Simulation summary

BaPdV2O8 in P-3
functional: DFT-r2SCAN
density of states effective mass for electrons: 16 m₀
N_C (300 K): 1.7e+21 per cm³
energy separation to the next conduction band: 0.00 eV
hole eff. mass: 3.1 m₀
density-of-states mass m_d* for holes: 5.1 m₀
effective density of states in the valence band at 300 K: 2.9e+20 per cm³

NaLi2MnO4 in Pmn21
functional: r²SCAN+U
density of states effective mass for electrons: 3.5 m₀
N_C (300 K): 1.6e+20 per cm³
separation between the lowest conduction band and the next one of the same spin: 0.00 eV
energy distance to the bottom of the conduction band of opposite spin: 0.79 eV
hole eff. mass: 7.3 m₀
density-of-states mass m_d* for holes: 6.5 m₀

Cs3CdI5 in Pnma, no. 62
functional: r²SCAN+rVV10
density of states effective mass for electrons: 0.50 m₀
N_C (300 K): 8.9e+18 per cm³
energy separation to the next conduction band: 0.22 eV
hole eff. mass: 3.2 m₀
density-of-states mass m_d* for holes: 3.1 m₀
effective density of states in the valence band at 300 K: 1.3e+20 per cm³

Ba3SrMg2Te2O12 in R3m, no. 160
functional: DFT-r2SCAN
density of states effective mass for electrons: 0.38 m₀
N_C (300 K): 5.9e+18 per cm³
energy separation to the next conduction band: 1.50 eV
hole eff. mass: 2.1 m₀
density-of-states mass m_d* for holes: 5.8 m₀
effective density of states in the valence band at 300 K: 3.5e+20 per cm³

Ba2CrO5 in I4mm
functional: DFT-r2SCAN
density of states effective mass for electrons: 2.8 m₀
N_C (300 K): 1.2e+20 per cm³
energy separation to the next conduction band: 0.85 eV
hole eff. mass: 6.3 m₀
density-of-states mass m_d* for holes: 6.0 m₀
effective density of states in the valence band at 300 K: 3.7e+20 per cm³

GdTbCl6 in C2, no. 5
functional: r²SCAN+rVV10
density of states effective mass for electrons: 30 m₀
N_C (300 K): 4.1e+21 per cm³
separation between the lowest conduction band and the next one of the same spin: 0.04 eV
energy distance to the bottom of the conduction band of opposite spin: 0.72 eV
hole eff. mass: 1.7 m₀
intralayer hole effective mass: 3.8 m₀

K2CuBr5 in I4mm
functional: r²SCAN+rVV10
density of states effective mass for electrons: 2.0 m₀
N_C (300 K): 7.2e+19 per cm³
energy separation to the next conduction band: 3.72 eV
hole eff. mass: 1.4 m₀
density-of-states mass m_d* for holes: 5.2 m₀
effective density of states in the valence band at 300 K: 3e+20 per cm³

Na5HgF8 in I-4, no. 82
functional: DFT-r2SCAN
density of states effective mass for electrons: 12 m₀
N_C (300 K): 1.1e+21 per cm³
separation between the lowest conduction band and the next one of the same spin: 4.05 eV
density-of-states mass m_d* for holes: 43 m₀
effective density of states in the valence band at 300 K: 7e+21 per cm³
VB1–VB2 splitting in the spin channel of the VBM: 0.00 eV

Ba3GeO5 in I4/mcm, no. 140
functional: DFT-r2SCAN
density of states effective mass for electrons: 0.46 m₀
N_C (300 K): 7.8e+18 per cm³
energy separation to the next conduction band: 0.54 eV
hole eff. mass: 1.4 m₀
density-of-states mass m_d* for holes: 7.2 m₀
effective density of states in the valence band at 300 K: 4.9e+20 per cm³

Rb5YbO4 in Pmmn
functional: DFT-r2SCAN
density of states effective mass for electrons: 24 m₀
N_C (300 K): 3e+21 per cm³
separation between the lowest conduction band and the next one of the same spin: 0.00 eV
density-of-states mass m_d* for holes: 20 m₀
effective density of states in the valence band at 300 K: 2.3e+21 per cm³
VB1–VB2 splitting in the spin channel of the VBM: 0.00 eV

Y2H2BrCl3 in P3m1
functional: r²SCAN+rVV10
density of states effective mass for electrons: 6.2 m₀
N_C (300 K): 3.9e+20 per cm³
energy separation to the next conduction band: 0.01 eV
hole eff. mass: 2.5 m₀
density-of-states mass m_d* for holes: 3.9 m₀
effective density of states in the valence band at 300 K: 1.9e+20 per cm³

Rb3Mg2NpS6 in C2/m, no. 12
functional: r²SCAN+rVV10
density of states effective mass for electrons: 8.5 m₀
N_C (300 K): 6.2e+20 per cm³
separation between the lowest conduction band and the next one of the same spin: 0.05 eV
hole eff. mass: 9.3 m₀
density-of-states mass m_d* for holes: 6.8 m₀
effective density of states in the valence band at 300 K: 4.4e+20 per cm³

BiNiUO6 in P-3, no. 147
functional: r²SCAN+U
density of states effective mass for electrons: 2.7 m₀
N_C (300 K): 1.1e+20 per cm³
separation between the lowest conduction band and the next one of the same spin: 0.01 eV
hole eff. mass: 2.8 m₀
density-of-states mass m_d* for holes: 3.5 m₀
effective density of states in the valence band at 300 K: 1.7e+20 per cm³

Ca2PbMgTe4 in P2/m
functional: r²SCAN+rVV10
density of states effective mass for electrons: 0.37 m₀
N_C (300 K): 5.6e+18 per cm³
energy separation to the next conduction band: 0.39 eV
hole eff. mass: 1.0 m₀
density-of-states mass m_d* for holes: 2.1 m₀
effective density of states in the valence band at 300 K: 7.7e+19 per cm³

Cs6Dy21S34Cl in C2/m, no. 12
functional: r²SCAN+rVV10
density of states effective mass for electrons: 1.5 m₀
N_C (300 K): 4.7e+19 per cm³
energy separation to the next conduction band: 0.04 eV
hole eff. mass: 2.8 m₀
density-of-states mass m_d* for holes: 3.8 m₀
effective density of states in the valence band at 300 K: 1.8e+20 per cm³

Cs2RbK3F6 in C2/m
functional: DFT-r2SCAN
density of states effective mass for electrons: 0.48 m₀
N_C (300 K): 8.4e+18 per cm³
energy separation to the next conduction band: 0.55 eV
hole eff. mass: 13 m₀
density-of-states mass m_d* for holes: 21 m₀
effective density of states in the valence band at 300 K: 2.5e+21 per cm³

Sn2MoO6 in P42/mnm, no. 136
functional: r²SCAN+U
density of states effective mass for electrons: 15 m₀
N_C (300 K): 1.4e+21 per cm³
separation between the lowest conduction band and the next one of the same spin: 0.00 eV
hole eff. mass: 5.7 m₀
density-of-states mass m_d* for holes: 7.4 m₀
effective density of states in the valence band at 300 K: 5e+20 per cm³

C11H13NO in P21, no. 4
functional: r²SCAN+rVV10
density of states effective mass for electrons: 11 m₀
N_C (300 K): 9.2e+20 per cm³
energy separation to the next conduction band: 0.00 eV
hole eff. mass: 6.0 m₀
density-of-states mass m_d* for holes: 5.5 m₀
effective density of states in the valence band at 300 K: 3.2e+20 per cm³

HfZrO4 in I41/a, no. 88
functional: DFT-r2SCAN
density of states effective mass for electrons: 1.1 m₀
N_C (300 K): 2.7e+19 per cm³
energy separation to the next conduction band: 0.17 eV
hole eff. mass: 1.9 m₀
density-of-states mass m_d* for holes: 9.9 m₀
effective density of states in the valence band at 300 K: 7.8e+20 per cm³

K2PrCl5 in Pnma
functional: r²SCAN+rVV10
density of states effective mass for electrons: 4.8 m₀
N_C (300 K): 2.6e+20 per cm³
energy separation to the next conduction band: 0.00 eV
hole eff. mass: 4.5 m₀
density-of-states mass m_d* for holes: 8.3 m₀
effective density of states in the valence band at 300 K: 6e+20 per cm³

GaPSe4 in C2/c, no. 15
functional: r²SCAN+rVV10
density of states effective mass for electrons: 0.65 m₀
N_C (300 K): 1.3e+19 per cm³
energy separation to the next conduction band: 0.83 eV
hole eff. mass: 2.7 m₀
density-of-states mass m_d* for holes: 3.9 m₀
effective density of states in the valence band at 300 K: 1.9e+20 per cm³

SrAg2F8 in I-4
functional: DFT-r2SCAN
density of states effective mass for electrons: 16 m₀
N_C (300 K): 1.6e+21 per cm³
energy separation to the next conduction band: 0.01 eV
hole eff. mass: 29 m₀
density-of-states mass m_d* for holes: 27 m₀
effective density of states in the valence band at 300 K: 3.5e+21 per cm³

Y3ScO6 in R-3, no. 148
functional: DFT-r2SCAN
density of states effective mass for electrons: 0.62 m₀
N_C (300 K): 1.2e+19 per cm³
energy separation to the next conduction band: 0.12 eV
hole eff. mass: 5.8 m₀
density-of-states mass m_d* for holes: 11 m₀
effective density of states in the valence band at 300 K: 9.5e+20 per cm³

ThVO4Cl in C2/m, no. 12
functional: DFT-r2SCAN
density of states effective mass for electrons: 2.9 m₀
N_C (300 K): 1.2e+20 per cm³
energy separation to the next conduction band: 0.01 eV
hole eff. mass: 1.9 m₀
density-of-states mass m_d* for holes: 8.2 m₀
effective density of states in the valence band at 300 K: 5.9e+20 per cm³

Na2AgPdF6 in P1, no. 1
functional: DFT-r2SCAN
density of states effective mass for electrons: 2.8 m₀
N_C (300 K): 1.2e+20 per cm³
separation between the lowest conduction band and the next one of the same spin: 3.41 eV
energy distance to the bottom of the conduction band of opposite spin: 0.44 eV
hole eff. mass: 1.8 m₀
density-of-states mass m_d* for holes: 1.4 m₀

pyrochlore La2Ti2O7
functional: DFT-r2SCAN
density of states effective mass for electrons: 1.8 m₀
N_C (300 K): 6e+19 per cm³
energy separation to the next conduction band: 0.00 eV
hole eff. mass: 1.2 m₀
density-of-states mass m_d* for holes: 2.5 m₀
effective density of states in the valence band at 300 K: 9.9e+19 per cm³

Li2CuW2O8 in P-1
functional: DFT-r2SCAN
density of states effective mass for electrons: 10 m₀
N_C (300 K): 8.4e+20 per cm³
separation between the lowest conduction band and the next one of the same spin: 1.69 eV
hole eff. mass: 3.9 m₀
density-of-states mass m_d* for holes: 6.2 m₀
effective density of states in the valence band at 300 K: 3.8e+20 per cm³

Li2Yb5O4(BO3)3 in P21/m
functional: DFT-r2SCAN
density of states effective mass for electrons: 21 m₀
N_C (300 K): 2.4e+21 per cm³
separation between the lowest conduction band and the next one of the same spin: 0.00 eV
energy distance to the bottom of the conduction band of opposite spin: 0.04 eV
hole eff. mass: 19 m₀
density-of-states mass m_d* for holes: 7.9 m₀

SrPbSiS4 in P21/m, no. 11
functional: r²SCAN+rVV10
density of states effective mass for electrons: 1.9 m₀
N_C (300 K): 6.8e+19 per cm³
energy separation to the next conduction band: 0.06 eV
hole eff. mass: 1.5 m₀
density-of-states mass m_d* for holes: 2.1 m₀
effective density of states in the valence band at 300 K: 7.6e+19 per cm³

Ga-1212 Sr2EuCu2GaO7
functional: DFT-r2SCAN
density of states effective mass for electrons: 14 m₀
N_C (300 K): 1.3e+21 per cm³
separation between the lowest conduction band and the next one of the same spin: 0.00 eV
energy distance to the bottom of the conduction band of opposite spin: 0.25 eV
hole eff. mass: 0.71 m₀
density-of-states mass m_d* for holes: 2.3 m₀

NaPuGe2Br8 in P2/m, no. 10
functional: r²SCAN+rVV10
density of states effective mass for electrons: 11 m₀
N_C (300 K): 9.2e+20 per cm³
separation between the lowest conduction band and the next one of the same spin: 0.02 eV
energy distance to the bottom of the conduction band of opposite spin: 1.29 eV
density-of-states mass m_d* for holes: 18 m₀
effective density of states in the valence band at 300 K: 1.9e+21 per cm³

C20H26CuN4O8 in P-1
functional: r²SCAN+rVV10
density of states effective mass for electrons: 14 m₀
N_C (300 K): 1.4e+21 per cm³
separation between the lowest conduction band and the next one of the same spin: 1.03 eV
hole eff. mass: 3.8 m₀
density-of-states mass m_d* for holes: 4.6 m₀
effective density of states in the valence band at 300 K: 2.5e+20 per cm³